Calculated properties

B2GP-PLYP-D3(BJ)//ωB97X-D3(BJ) run on gas-phase dissociative electron attachment e⁻ + MoCpCl(CO)3 → MoCpCl(CO)2⁻ + CO (remark: not checked against measurements) finished: E_th (thermochemical, 0 K) = -0.89 eV